Calculated properties

Compound & Theory & Remark & Result \\
\hline
W (110) deposited on rock salt-type NbN (001) & r²SCAN+rVV10 & - & interfacial work of separation 3.48 J/m2; work of adhesion W$_{ad}$ (at most 2γ_metal) 3.48 J/m2; equilibrium contact angle 96.4 degrees; interface spacing 2.13 Å \\
1L WSe$_2$ supported on NiSi$_2$ (111) & r²SCAN+rVV10 with HSE06 band edges & this method failed a lab check: a barrier's change between two contacts, against spectra & electron barrier height 0.938 eV; hole barrier height 0.811 eV \\